## AgMnTe2 (space group I-42d, No. 122)
r2SCAN results
formation energy per atom: -0.27 eV atom⁻¹

## TaNi2 (space group I4/mmm, No. 139)
r2SCAN results
ρ: 12.80 g/cc
cohesive energy (E_coh): 6.07 eV atom⁻¹
total DOS at the Fermi energy: 0.39 per eV per atom

## NiBe2 (space group Fd-3m)
r2SCAN results
ρ: 5.12 g/cc
signed distance to the hull of all other phases (positive above): 53 meV per atom
cohesive energy (E_coh): 4.38 eV atom⁻¹
total DOS at the Fermi energy: 0.61 per eV per atom

## SrNiO3 (space group P63mc)
PBE results
calculated E_g^dir: 1.38 eV

## AgSn2P2 (space group R-3m, No. 166)
rev-vdW-DF2 results
net magnetic moment μ: 0.00 μB/atom

## CuGeSeI (space group P3m1, No. 156)
r²SCAN+rVV10 results
ρ: 5.33 g/cc
signed distance to the hull of all other phases (positive above): 99 meV per atom
cohesive energy (E_coh): 3.25 eV atom⁻¹

## K2Cr(BO3)2 (space group R-3m)
r²SCAN+rVV10 results
V/N: 11.3 A^3/atom

## Co4SiP (space group P4/mmm, No. 123)
r2SCAN results
V/N: 11.5 A^3/atom

## YAcCl6 (space group P-6, No. 174)
r²SCAN+rVV10 results
net magnetic moment μ: 0.00 μB/atom

## Rb2PtSbAs (space group Pnma)
HSE06 results
calculated E_g^dir: 1.91 eV

## MnBr2 (manganese(II) bromide) (space group P2/m, No. 10)
r²SCAN+rVV10 results
formation energy per atom: -1.19 eV atom⁻¹
measured: MnBr2 (trigonal, P-3m1): formation enthalpy = -379 kJ/mol (298 K)

## solid hydrogen peroxide (H2O2) (space group P4_12_12, No. 92)
r2SCAN results
net magnetic moment μ: 0.00 μB/atom

## BiSn2Se2Br3 (space group Cmc21)
r²SCAN+rVV10 results
ρ: 5.58 g/cc
signed distance to the hull of all other phases (positive above): 43 meV per atom
cohesive energy (E_coh): 3.04 eV atom⁻¹

## LiYbInPb (space group Pmmm, No. 47)
r2SCAN results
formation energy per atom: -0.48 eV atom⁻¹

## NaCaRh4As4 (space group P4/mmm)
r2SCAN results
bulk modulus: 62 GPa

## KHg2 (space group P6/mmm, No. 191)
r2SCAN results
formation energy per atom: -0.28 eV atom⁻¹
measured: KHg2 (Imma): formation enthalpy = -20 kcal/mol (298 K)

## Th2MnSi2 (space group P4/mbm)
r2SCAN results
formation energy per atom: -0.57 eV atom⁻¹

## Li2Pd3O7 (space group P-1, No. 2)
r2SCAN results
calculated electronic band gap: 1.49 eV

## CoZn6P4 (space group P-43m, No. 215)
r2SCAN results
ρ: 5.26 g/cc
signed distance to the hull of all other phases (positive above): 223 meV per atom
cohesive energy (E_coh): 2.52 eV atom⁻¹
total DOS at the Fermi energy: 0.19 per eV per atom

## KNaF2 (space group I41/amd)
HSE06 results
calculated E_g^dir: 8.04 eV
ρ: 2.57 g/cc
signed distance to the hull of all other phases (positive above): 50 meV per atom

## SrCaPb (space group F-43m, No. 216)
r2SCAN results
ρ: 4.64 g/cc
signed distance to the hull of all other phases (positive above): 74 meV per atom
cohesive energy (E_coh): 2.92 eV atom⁻¹

## Fe2TeCl2 (space group I-4m2, No. 119)
r²SCAN+U+rVV10 results
maximum local magnetic moment: 3.48 μ_B
magnetisation μ_0M: 0.00 T
energy change from FM to the most stable non-FM ordering: -43.6 meV per magnetic atom

## Cu3PdO4 (space group C2/c, No. 15)
r2SCAN results
maximum local magnetic moment: 0.61 μ_B
magnetisation μ_0M: 0.13 T
energy change from FM to the most stable non-FM ordering: -33.5 meV per magnetic atom

## Mn2As2O7 (space group C2/m)
r²SCAN+U results
maximum local magnetic moment: 4.24 μ_B
magnetisation μ_0M: 0.00 T
energy change from FM to the most stable non-FM ordering: -5 meV per magnetic atom